With rev-vdW-DF2, we obtain for AlCl2I* dissociation to AlClI* + Cl* on the (110) face of the γ phase of TiAl, Al-terminated a Al-Cl distance in the transition state (breaking bond) of 3.17 Å, a magnitude of the transition state's imaginary frequency (rigid slab) of 61 cm-1, a net Bader charge on the adsorbate in the transition state of -1.53 e and a zero-point correction to the forward barrier of -0.01 eV.
With rev-vdW-DF2, we obtain for AlH2Cl* → AlH2* + Cl* on W(110) (remark: the barrier may be far too high, as the path may not begin at the reactant's lowest pose) a Al-Cl distance in the transition state (breaking bond) of 3.02 Å, a magnitude of the transition state's imaginary frequency (rigid slab) of 128 cm-1, a net Bader charge on the adsorbate in the transition state of -0.51 e and a zero-point correction to the forward barrier of -0.04 eV.
With rev-vdW-DF2, we obtain for AlCl4* → AlCl3* + Cl* on Al/Ir-terminated IrAl(110) (remark: an earlier saddle may be higher) a Al-Cl distance in the transition state (breaking bond) of 3.00 Å, a magnitude of the transition state's imaginary frequency (rigid slab) of 74 cm-1, a net Bader charge on the adsorbate in the transition state of -0.62 e and a zero-point correction to the forward barrier of -0.03 eV.
With rev-vdW-DF2, we obtain for the elementary step Al(C2H5)2Cl* + * → Al(C2H5)2* + Cl* on RuAl(100) with Al termination (remark: the saddle has no imaginary mode on a rigid slab) a Al-Cl distance in the transition state (breaking bond) of 3.92 Å, a net Bader charge on the adsorbate in the transition state of -0.52 e and a zero-point correction to the forward barrier of -0.02 eV.
Calculations on the reaction Al(CH3)2Cl* → Al(CH3)2* + Cl* on Al-terminated θ-CuAl2(001) precovered with 15.7 Al per nm² (1.46 nm² surface supercell) with rev-vdW-DF2 (remark: the surface itself rearranges) yield a Al-Cl distance in the transition state (breaking bond) of 3.36 Å, a magnitude of the transition state's imaginary frequency (rigid slab) of 35 cm-1, a net Bader charge on the adsorbate in the transition state of -0.52 e and a zero-point correction to the forward barrier of -0.02 eV.
With rev-vdW-DF2, we obtain for the reaction AlBrCl3* → AlBrCl2* + Cl* on Al-terminated Al3Ta(110) a Al-Cl distance in the transition state (breaking bond) of 2.97 Å, a magnitude of the transition state's imaginary frequency (rigid slab) of 42 cm-1, a net Bader charge on the adsorbate in the transition state of -1.88 e and a zero-point correction to the forward barrier of 0.00 eV.
Calculations on AlClI2* → AlI2* + Cl* on Al/Rh-terminated RhAl(110) with rev-vdW-DF2 (remark: the saddle has no imaginary mode on a rigid slab) yield a Al-Cl distance in the transition state (breaking bond) of 3.14 Å, a net Bader charge on the adsorbate in the transition state of -0.05 e and a zero-point correction to the forward barrier of -0.01 eV.
Calculations on Al(CH2CHCH2)Cl* → Al(CH2CHCH2)* + Cl* on Al/Co-terminated CoAl(110) with rev-vdW-DF2 yield a Al-Cl distance in the transition state (breaking bond) of 2.35 Å, a magnitude of the transition state's imaginary frequency (rigid slab) of 39 cm-1, a net Bader charge on the adsorbate in the transition state of -0.10 e and a zero-point correction to the forward barrier of -0.06 eV.
With rev-vdW-DF2, we obtain for Al–Cl bond scission of AlCl* to Al* + Cl* over Ir(111) a Al-Cl distance in the transition state (breaking bond) of 3.71 Å, a magnitude of the transition state's imaginary frequency (rigid slab) of 53 cm-1, a net Bader charge on the adsorbate in the transition state of 0.96 e and a zero-point correction to the forward barrier of -0.01 eV.
With rev-vdW-DF2, we obtain for the elementary step Al(CH3)BrCl* + * → Al(CH3)Br* + Cl* on Al3Ti(110) with Al termination a Al-Cl distance in the transition state (breaking bond) of 3.32 Å, a magnitude of the transition state's imaginary frequency (rigid slab) of 61 cm-1, a net Bader charge on the adsorbate in the transition state of -1.29 e and a zero-point correction to the forward barrier of -0.01 eV.
With rev-vdW-DF2, we obtain for AlCl2* → AlCl* + Cl* on Al/Ni-terminated NiAl(110) (remark: the saddle has no imaginary mode on a rigid slab) a Al-Cl distance in the transition state (breaking bond) of 3.14 Å, a net Bader charge on the adsorbate in the transition state of 0.04 e and a zero-point correction to the forward barrier of -0.01 eV.